Simulation summary

r2SCAN run on LaRu3Be2 (P6/mmm) finished: site magnetic moment (max.) = 0.81 Bohr magnetons, saturation magnetisation μ_0M_s = 0.00 T, absolute DOS spin polarization at EF = 0.0 %, min(E_non-FM) − EFM = -1 meV per magnetic atom